Calculated properties

Formula, Space group, Case, Functional, Average electron effective mass [mₑ]
chalcopyrite AgGaS₂, I4̄2d, under biaxial strain of +0.8% in the (110) plane, hybrid DFT (HSE06), 0.19